| Formula | Symmetry | Functional | Result |
|---|---|---|---|
| CaNbGe₃ | P6₃/mmc | r2SCAN meta-GGA | elastic stiffness C11 171 GPa; elastic stiffness C12 76.6 GPa; elastic stiffness C13 51.9 GPa; elastic stiffness C33 156 GPa; elastic stiffness C44 51.5 GPa |
| V₃Mo(PO₄)₆ | P1 | r2SCAN+U shifted to the HSE06 gap | principal refractive index at 589 nm (axis inclined 43° to c) 2.49; refractive index at 589 nm for light polarized at 20° to b 2.60; real part of the refractive index at 589 nm with the electric field 14° off the a axis 2.69 |
| CaPd₆Bi₂ | P3̄m1 | r2SCAN meta-GGA | C_abs/V of a small sphere in water (400–700 nm) 21 μm²/μm³; C_abs/V of a small sphere in water (700–1350 nm) 5.9 μm²/μm³ |
| CuP₂TeO₈ | P2₁/m | r2SCAN meta-GGA | V/N 12.7 A^3/atom |
| Pb₂Mg(BO₃)₂ | C2/m | r2SCAN shifted to the HSE06 gap | n(0) 2.11; electronic contribution to the dielectric constant 4.47; refractive index at 589 nm 2.18; zero-frequency electronic birefringence Δn(0) 0.145; Δn(589 nm) 0.167; Abbe number Vd 23 |
| Y₃ZnIn₂ | P3̄m1 | r2SCAN meta-GGA | number of electrons in occupied 5p states per In atom 2.4; barycentre of the filled part of the In 5p band referenced to the Fermi energy -2.05 eV |
| Zr2MnFe3 | P63/mmc | r2SCAN meta-GGA | average Bader volume per Zr atom 14.9 Å^3; average Bader volume per Mn atom 15.0 Å^3; average Bader volume per Fe atom 15.6 Å^3 |
| Cs2AgBaBr5 | Cmc21 | r2SCAN+rVV10 shifted to the HSE06 gap | index of refraction for a-polarized light (589 nm) 1.81; index of refraction along b at a wavelength of 589 nm 1.79; refractive index along the c axis at 589 nm 1.78 |
| Y2MgNi | P4/mmm | r2SCAN meta-GGA | plasma energy ħω_p 4.07 eV; vF,rms 4.68 ×10⁵ m/s; ρλ 14.7 ×10⁻¹⁶ Ω m²; ωp,min 3.23 eV; maximum plasma energy ħω_p 4.44 eV; figure of merit ρλ along the optimal transport axis 13.2 ×10⁻¹⁶ Ω m² |
| Ti₂Nb₈Mo | C2/m | r2SCAN meta-GGA | elastic stiffness C44 39.5 GPa; elastic stiffness C55 40.4 GPa; elastic stiffness C66 51.0 GPa; elastic stiffness C15 3.8 GPa; elastic stiffness C25 12.3 GPa; elastic stiffness C35 -9.5 GPa |
| Rb2CdPu3O12 | P1 | r2SCAN meta-GGA | magnetization 0.070 T |
| Zr₄CuGe | P4/mcc | r2SCAN meta-GGA | resistivity × MFP, worst axis 19.6 ×10⁻¹⁶ Ω m² |